Calculated properties

compound & space group & case & theory & remark & result & measured \\
\hline
CdZnSc4O8 & F-43m & +1.5% shear strain between [110] and [001] & PET-OMAD-S+D3(BJ) (machine-learned potential) & - & E_strained − E_unstrained 0.654 meV/atom; shearing stress 1.157 GPa & - \\
Ta5Nb5Si6 & I-4 & +1.6% biaxial strain in the (001) plane & MACE-MPA-0 (machine-learned potential) & - & V/N 16.2 A^3/atom & - \\
Ta4GeAlC2 & P-6m2 & - & LAK & - & N(E) within ~0.2 eV of EF 0.369 states/eV per atom & - \\
CSn3O8 & R3m & - & r2SCAN & doubtful: it includes the strain energy of another functional's geometry & E_form -1.03 eV per atom & - \\
YLu2F9 & P-3m1 & +3% uniaxial strain along [11-20], other dimensions held & PBEsol & doubtful & average nearest-neighbor distance ⟨dNN⟩ 2.205 Å; shortest Lu–neighbor distance in the first coordination shell 2.132 Å; first-shell Lu bond distance (max.) 2.326 Å & - \\
Hf3TiO8 & C222 & +2% biaxial strain in the (001) plane & PBE & doubtful & direction-averaged hole mass mh (harmonic mean) 2.371 m_0 & - \\
AgCu2Sb & P3m1 & - & PBE & - & lattice parameter a 4.349 Å; unit cell dimension c 12.94 Å; ρ_calc 8.382 g/cm³; average nearest-neighbor distance ⟨dNN⟩ 2.631 Å; shortest Ag–neighbor distance in the first coordination shell 2.533 Å; first-shell Ag bond distance (max.) 3.273 Å & - \\
VFeCoNi & Pmmm & - & PBE & doubtful & N(E) within ~0.2 eV of EF 0.505 states/eV per atom; ⟨vF⟩ 3.100 10⁵ m/s; spin polarization near the Fermi level -71.33 %; max. atomic spin moment ms 1.934 μB & - \\
SnPb3Ge4 & Pmm2 & - & MACE-MPA-0 (machine-learned potential) & - & E_form 0.20 eV per atom & - \\
GaAlAsSb & P3m1 & +1.6% uniaxial strain along [0001], other dimensions held & LDA & without LO-TO splitting & highest phonon wavenumber at q = 0 (without LO–TO splitting) 325 1/cm & - \\
Ge4SSeTe2 & Pm & - & PBEsol & doubtful: it includes the strain energy of another functional's geometry & E_form -0.13 eV per atom & - \\
NiSc & Pm-3m & -3% biaxial strain in the (001) plane & MACE-MPA-0 (machine-learned potential) & without LO-TO splitting & highest phonon wavenumber at q = 0 (without LO–TO splitting) 184 1/cm & - \\
CrFeAl12 & Amm2 & - & PBE & - & max. atomic spin moment ms 0.000 μB & - \\
K4HBr3 & P4/mmm & - & PBE0@PBE & - & calculated band gap 5.00 eV & - \\
InS & C2/m & - & PBE0 & - & calculated band gap 2.10 eV & InS (orthorhombic, Pnnm): band gap = 1.9 eV \\
high cristobalite (SiO2) & - & +3.6% uniaxial strain along [001], other dimensions held & r2SCAN & - & E_strained − E_unstrained 12.64 meV/atom; σ_uniaxial (tensile > 0) 6.976 GPa & - \\
Sc2InGaO6 & R3 & -1.5% biaxial strain in the (0001) plane & PBEsol & - & effective mass of electrons 0.49 m_0 & - \\
Pb3ZrTi2O9 & Pm & +3.6% biaxial strain in the (001) plane & PBE & - & direction-averaged hole mass mh (harmonic mean) 0.583 m_0 & - \\
Sc3InAl2N6 & Cm & - & PBEsol & - & effective mass of electrons 0.49 m_0 & - \\
β-ZrNI & - & -1.5% biaxial strain in the (0001) plane, other dimensions held & rev-vdW-DF2 & - & effective mass of electrons 0.86 m_0 & - \\
diamond-cubic Ge & Fd-3m & - & GFN1-xTB (tight binding) & - & theoretical Vickers hardness (Hv, empirical model) 5.037 GPa; vL (polycrystal) 4.799 km/s; isotropic aggregate VS 2.597 km/s; θD from the mean sound velocity 297.6 K & Knoop hardness = 780 kgf/mm² (diamond, 300 K), longitudinal speed of sound = 5.41 km/s, transverse speed of sound = 3.1 km/s (293 K), Debye temperature = 374 K (diamond, 300 K) \\
GaAlB2N4 & Amm2 & +2% uniaxial strain along [100], other dimensions held & PBEsol & without LO-TO splitting & highest phonon wavenumber at q = 0 (without LO–TO splitting) 923 1/cm & - \\
Sn2GeSiO8 & Pmmm & +2% biaxial strain in the (100) plane, other dimensions held & r2SCAN & - & average nearest-neighbor distance ⟨dNN⟩ 1.944 Å; shortest Si–neighbor distance in the first coordination shell 1.883 Å; first-shell Si bond distance (max.) 1.995 Å & - \\
PdNiSn2 & Pmc21 & - & PET-OMat-S (machine-learned potential) & without LO-TO splitting & highest phonon wavenumber at q = 0 (without LO–TO splitting) 199 1/cm & - \\